Computed values

Crystal; Space group; Case; Theory; Remark; Result
ZrN; Fm-3m; Mo migration by the interstitial mechanism; PBEsol on r2SCAN geometries; not checked against measurements; "migration barrier (in all three dimensions) 1.54 eV; solution energy at the highest saddle (against bulk Mo) 11.32 eV"
3C-SiC; -; diffusion of interstitial B, path: the lowest for long-range travel, charge +3; HSE06; not checked against measurements; "migration barrier 3.13 eV; migration volume (positive if pressure raises the barrier) 4.4 Å³; slope of the migration barrier with tensile biaxial strain in the (001) plane (minimum over orientations) -102 meV/%; slope of the migration barrier with tensile biaxial strain in the (001) plane (maximum over orientations) -73 meV/%; slope of the migration barrier with tensile strain under uniaxial stress along [110] (minimum over orientations) -153 meV/%; slope of the migration barrier with tensile strain under uniaxial stress along [110] (maximum over orientations) 45 meV/%"
single Ru adatom on the Al-terminated surface of the Os2Al3-type Ru2Al3(001) slab; -; unreconstructed surface, lowest-energy termination; r2SCAN; "this method missed its lab check on pure metals' adatoms; uses lower magnetic states in which it wasn't relaxed"; "migration barrier 1.29 eV; activation energy of diffusion, formation plus migration (stoichiometric crystal at 300 °C) 3.62 eV"
Au; -; vacancy-assisted diffusion of substitutional Co on Au sites, path: the lowest for long-range travel; r2SCAN; -; migration barrier 0.59 eV
the Ca vacancy on Ca-terminated CrB-type CaSi(110); -; ideal cut, lowest-energy termination; PBEsol; "the same calculation in r2SCAN missed its lab check on pure metals' adatoms; uses lower magnetic states in which it wasn't relaxed; this ideal face wouldn't be stable in equilibrium"; "migration barrier (along [001]) 0.49 eV; migration barrier (across [001]) 0.92 eV"
Ta4N3; I4/mmm, no. 139; Al diffusion via vacancies, atomically ordered alloy, impurity substituting for tantalum and paired with a vacant tantalum site; HSE06 on r2SCAN geometries; "not checked against measurements; a hybrid on so coarse a k-mesh is unreliable in a metal; activation energies built on it missed their lab check"; migration barrier (within the (001) plane) 4.35 eV
β-Ga2O3; -; vacancy-assisted diffusion of substitutional N on O sites, path: the lowest for long-range travel along one line, charge +1; r2SCAN; not checked against measurements; migration barrier 2.35 eV
c-In2O3; -; vacancy-assisted diffusion of substitutional Ca on In sites, path: the lowest for long-range travel, charge -4; r2SCAN; "the pair may not be bound; not checked against measurements"; migration barrier 2.15 eV
Si adatom on the Ca/Si-terminated (10-11) surface of R-3m CaSi2; -; unreconstructed surface, lowest-energy termination; PBEsol; "the same calculation in r2SCAN missed its lab check on pure metals' adatoms; a lower path may exist; may include the magnetism of the slab's underside; uses lower magnetic states in which it wasn't relaxed; this ideal face wouldn't be stable in equilibrium"; migration barrier (across [010]) 2.24 eV
atomic silicon adsorbed on the Si-terminated (10-10) surface of TaSi2 in the C40 structure; -; most stable rearrangement of the surface atoms found with 1×1 periodicity; PBEsol; "the same calculation in r2SCAN missed its lab check on pure metals' adatoms; its lowest form is Si vacancy plus 2 × Si adatom; a lower path may exist; this form of the face wouldn't be stable in equilibrium"; "migration barrier (along [010]) 1.18 eV; migration barrier counted from the lowest metastable state on its path (along [010]) 0.85 eV; migration barrier (across [010]) 1.23 eV; migration barrier counted from the lowest metastable state on its path (across [010]) 0.90 eV"
C54-TiSi2; -; vacancy-assisted diffusion of substitutional Nb on Ti sites, path: the lowest for long-range travel; PBEsol; not checked against measurements; migration barrier 4.79 eV
Al monovacancy on the Sc termination of C15-type Al2Sc(100); -; unreconstructed surface, lowest-energy termination; PBEsol; "the same calculation in r2SCAN missed its lab check on pure metals' adatoms; its lowest form is Sc vacancy plus Sc on Al's site; this ideal face wouldn't be stable in equilibrium"; "migration barrier (along the faster of two perpendicular surface axes) 1.16 eV; activation energy of diffusion, formation plus migration (along the faster of two perpendicular surface axes, stoichiometric crystal at 300 °C) 1.68 eV; migration barrier counted from the lowest metastable state on its path (along the faster of two perpendicular surface axes) 0.78 eV; migration barrier (along the slower of two perpendicular surface axes) 1.93 eV; activation energy of diffusion, formation plus migration (along the slower of two perpendicular surface axes, stoichiometric crystal at 300 °C) 2.45 eV; migration barrier counted from the lowest metastable state on its path (along the slower of two perpendicular surface axes) 1.55 eV"
TaC; Fm-3m, no. 225; Li diffusion via vacancies, Ta-site substitutional–vacancy pair, vacancy also on the Ta site; r2SCAN; "not checked against measurements; the lowest pair isn't fully relaxed; activation energies built on it missed their lab check"; "migration barrier (in all three dimensions) 4.67 eV; top of the highest hop in which the guest moves (above the lowest guest-vacancy pair) 2.07 eV"
NbN; P-6m2, no. 187; diffusion of interstitial Cu; optB86b-vdW on r2SCAN geometries; not checked against measurements; "migration barrier (within the (001) plane) 3.90 eV; upper bound on the migration barrier (in all three dimensions) 4.37 eV; solution energy at the highest saddle (against bulk Cu) 10.82 eV"
Ge; -; diffusion of interstitial Ag, path: the lowest for long-range travel, charge +1; PBEsol; -; migration barrier 0.26 eV
hexagonal La2O3; P-3m1, no. 164; diffusion of interstitial In, path: the lowest for long-range travel within one plane, charge +1; r2SCAN; not checked against measurements; migration barrier 0.79 eV
WSi2; I4/mmm, no. 139; Ti diffusion via vacancies, W-site substitutional–vacancy pair, vacancy also on the W site; optB86b-vdW on r2SCAN geometries; "not checked against measurements; an upper bound; activation energies built on it missed their lab check"; "migration barrier (within the (001) plane) 6.43 eV; top of the highest hop in which the guest moves (above the lowest guest-vacancy pair) 5.00 eV"
atomic Si(ads) on the Si/Zr-terminated (101) plane of CuAl2-type Zr2Si; -; unreconstructed surface, lowest-energy termination; PBEsol; "the same calculation in r2SCAN missed its lab check on pure metals' adatoms; this ideal face wouldn't be stable in equilibrium; the path runs obliquely to this direction"; "migration barrier (along [-1-11]) 2.54 eV; migration barrier (across [-1-11]) 2.54 eV"
MoC; P-6m2, no. 187; Ru diffusion via vacancies, Mo-site substitutional–vacancy pair, vacancy also on the Mo site; RPBE on r2SCAN geometries; "not checked against measurements; activation energies built on it missed their lab check"; "migration barrier (along [001]) 3.24 eV; upper bound on the migration barrier (in all three dimensions) 3.54 eV; top of the highest hop in which the guest moves (above the lowest guest-vacancy pair) 1.96 eV"
Ti2AlC; P63/mmc; Si migration by the interstitial mechanism; RPBE on r2SCAN geometries; not checked against measurements; "migration barrier (within the (001) plane) 0.24 eV; upper bound on the migration barrier (in all three dimensions) 6.09 eV; solution energy at the highest saddle (against bulk Si) 0.47 eV"
diffusion of the interstitial C in bulk CsCl-type RhAl; -; -; PBEsol; not checked against measurements; migration barrier 0.53 eV
Ta; Im-3m, no. 229; Mo diffusion via vacancies, Ta-site substitutional–vacancy pair, vacancy also on the Ta site; optB86b-vdW on r2SCAN geometries; not checked against measurements; "migration barrier (in all three dimensions) 1.30 eV; top of the highest hop in which the guest moves (above the lowest guest-vacancy pair) 1.30 eV; solute-vacancy binding energy (positive if they attract) 0.11 eV"
monoclinic HfO2; P21/c; Zr migration by the interstitial mechanism, path: the lowest for long-range travel along one line, charge +4; PBEsol; not checked against measurements; migration barrier 2.25 eV
V2AlC; P6_3/mmc, no. 194; diffusion of interstitial Co; optB86b-vdW on r2SCAN geometries; not checked against measurements; "migration barrier (within the (001) plane) 0.40 eV; upper bound on the migration barrier (in all three dimensions) 5.05 eV; solution energy at the highest saddle (against bulk Co) 2.38 eV"